With SCAN, we obtain for Sc₂In₂AlN₅ (space group No. 160) a computed energy gap of 2.22 eV. Experimentally, SiC (P63mc) has a band gap of 3.3 eV (2H, 298 K, indirect, approximate). With HSE06@PBE, we obtain for 2H-silicon carbide (from an initial WZ structure) a computed energy gap of 3.20 eV. With PBE+U, we obtain for Li₈HfO₆ (space group No. 148) a computed minimum direct band gap of 5.311 eV. With r2SCAN meta-GGA, we obtain for Hf₂ZrTiO₈ (space group No. 8) (P = 8 GPa) a maximum first-shell bond length around oxygen of 2.164 angstrom and a (V − V0)/V0 of -3.842 %. Calculations on CsNaPb₂Br₆ (space group No. 123) (in the unit cell of CsNaPb₂I₆) with HSE06@PBE yield a computed energy gap of 2.75 eV. With SevenNet-l3i5 (machine-learned potential), we obtain for orthorhombic BTO ((001) in-plane biaxial strain of +1.5%, no out-of-plane cell relaxation) an energy relative to the unstrained structure of 5.724 meV/atom and an average in-plane normal stress (+ tensile, − compressive) of 4.340 GPa. Calculations on a two-dimensional (2D) nanosheet of Hf₂TiS₆ (biaxially strained in plane by +1%) with GLLB-SC yield a computed energy gap of 1.46 eV. With rVV10, we obtain for InGa3Te4 (space group P3m1) (+1.5% uniaxial strain along [1-100]) (remark: doubtful) a unit-cell parameter c of 16.83 angstrom. Calculations on W₂AuAl₅ (space group No. 123) (P = 5 GPa) with SCAN yield an average DOS within approximately ±0.2 eV of the Fermi level of 0.160 states/eV per atom. With GGA-PBEsol, we obtain for HfTiS₄ (space group No. 59) a density ρ of 4.474 g cm⁻³, an average distance from each atom to its closest neighbor of 2.390 angstrom, an a-axis lattice constant of 3.488 angstrom, a cell length b of 4.899 angstrom, a unit-cell parameter c of 15.41 angstrom and an average of the 4 shortest interatomic distances from the Ti site of 2.387 angstrom. With revTPSS, we obtain for ZrSi5C3Ge3 (space group P3m1) (remark: doubtful: it includes the strain energy of another functional's geometry) a formation enthalpy of 0.18 eV per atom. With MACE-MPA-0 (machine-learned potential), we obtain for Mn₃Ni₃SbP₂ (space group No. 174) (+1.2% (0001) biaxial strain) an atomic volume of 13.0 A^3/atom.